When an extra Sn atom in amorphous Zr2Al2O7 (charge +4, mean over cells' lowest sites) is calculated with DFT (r2SCAN) (remark: this method missed its lab check; a learned potential made the glass), the nearest-neighbor distance of Sn is 1.98 Å.
We ran DFT (r2SCAN) on a single interstitial Sn atom in a-ZrO2 (charge state +2, ground-state site in each structural model, averaged over models) (remark: this method missed its lab check; a learned potential made the glass) and found that its nearest-neighbor distance of Sn is 2.07 Å.
When Sn on Ga's site at the Ga core of the Lomer edge dislocation in GaAs (space group F-43m) (Burgers vector 1/2⟨110⟩, line along ⟨110⟩, glide plane (001), core structure: 5/7 ring, one defect per 16.0 Å of line) is calculated with DFT (r2SCAN) (remark: the crystal between the cell's cores is strongly sheared), the shortest interatomic distance to Sn at the core in charge state +1 is 2.57 Å, the Loewdin partial charge of the tin atom at the dislocation core, for overall defect charge +1 is 0.40 e, the distance of the lowest-energy site from the dislocation core centre, charge state +1 is 2.0 Å and the excess Voronoi cell volume in the defect-free core at its preferred segregation site (charge state +1) is 1.9 %.
We ran DFT (r2SCAN) on Sn on In's site at the P core of the 90° Shockley partial in InP (space group F-43m) (Burgers vector 1/6⟨112⟩, line along ⟨110⟩, glide plane (111), core structure: glide set, with the double-period reconstruction, one defect per 16.7 Å of line) and found that its d_min(Sn–X) in bulk, X = any neighboring atom, charge state +1 is 2.54 Å and its net charge on the tin atom from Löwdin population analysis, for the bulk defect with total charge +1 is 0.59 e.